monoclinic Li$_2$EuGeO$_2$S$_2$ [C2, #5] by r²SCAN shifted to the HSE06 gap => n (λ = 589 nm, E at 10° to a) 2.05, b-axis refractive index at 589 nm 2.11, refractive index at 589 nm for light polarized nearly perpendicular to the ab plane 2.13
rhombohedral AgZnIn$_2$ [R$\bar{3}$m, #166] by r2SCAN => K$_0$ 61 GPa
Fe2HfF8 [I-42m] by HSE06 => computed smallest direct gap 4.19 eV, computed E$_g$ (with SOC) 4.18 eV
monoclinic BaSF [C2/m, #12] by r2SCAN => second-order elastic constant C$_{44}$ 19.6 GPa, second-order elastic constant C$_{55}$ 31.5 GPa, second-order elastic constant C$_{66}$ 27.4 GPa, second-order elastic constant C$_{15}$ -4.8 GPa, second-order elastic constant C$_{25}$ -4.3 GPa, second-order elastic constant C$_{35}$ -1.9 GPa
Cs2HgI4 [P21/m] by r²SCAN+rVV10 => second-order elastic constant C$_{44}$ 4.7 GPa, second-order elastic constant C$_{55}$ 6.0 GPa, second-order elastic constant C$_{66}$ 1.5 GPa, second-order elastic constant C$_{15}$ 4.7 GPa, second-order elastic constant C$_{25}$ -0.9 GPa, second-order elastic constant C$_{35}$ -3.1 GPa
monoclinic Ag$_3$Sc$_2$GeSe$_6$ [C2/m, #12] by r2SCAN => unscreened Drude plasma frequency ħω_p 1.85 eV, minimum unscreened ħω_p over polarizations 1.60 eV, lowest-energy plasmon 16.51 eV, solar absorptance of an opaque sample 67 %, daylight transmittance of a 10 nm film 48 %, hyperbolic bandwidth 0.00 eV
tetragonal Tl$_2$CdI$_2$Cl$_2$ [I4/mmm, #139] by r²SCAN shifted to the HSE06 gap + spin-orbit coupling => refractive index n (λ → ∞) 2.22, high-frequency dielectric constant 4.91, RI at 589 nm 2.34, long-wavelength refractive-index anisotropy 0.064, birefringence (λ = 589 nm) 0.081, Abbe's number 12
tetragonal Ni$_4$Cu$_3$Si [I4/mmm, #139] by r2SCAN => interband imaginary permittivity ε″ at 0.5 eV 37, interband imaginary permittivity ε″ at 0.75 eV 41, interband imaginary permittivity ε″ at 1 eV 37, interband imaginary permittivity ε″ at 1.25 eV 31, interband imaginary permittivity ε″ at 1.5 eV 24, interband imaginary permittivity ε″ at 2 eV 17
monoclinic WNi$_2$Ir$_2$ [C2/m, #12] by r2SCAN => lightness (L*) 82, color coordinate a* 2, colour coordinate b* -1, C* 2
orthorhombic Zr$_2$GaSi [Amm2, #38] by r2SCAN (remark: metallic, and in good metals electrons carry most of the heat) => bulk/shear modulus ratio 1.53, compressional wave velocity 6.32 km/s, transverse elastic wave velocity v$_t$ 3.73 km/s, v$_m$ 4.14 km/s, T$_{Debye}$ 466 K, κ$_{ph}$,min 1.1 W m-1 K-1
orthorhombic LaIn [Cmcm, #63] by r2SCAN => mean Bader charge on lanthanum atoms 1.10 e, mean Bader charge on indium atoms -1.10 e
monoclinic DyErO$_2$Te [P2$_1$/m, #11] by r2SCAN (remark: 4f levels left out) => computed smallest direct gap 2.87 eV, computed E$_g$ (with SOC) 2.12 eV, computed smallest direct gap including spin–orbit coupling (SOC) 2.78 eV